crystal & symmetry & system & method & Na migration energy E$_m$ (vacancy mechanism) [eV] \\
\hline
Ac1 Na1 O2 & I4$_1$/amd & ion: Na, by: vacancy, directions: 1 & r2SCAN (on a learned potential's structures, which DFT didn't relax again where its forces were small, with any size correction from that potential's own relaxations) & 0.63 \\